Simulation summary

ordered PbS$_{0.25}$Se$_{0.75}$ (No. 65) / revPBE0 / calculated E$_{gap}$ 1.44 eV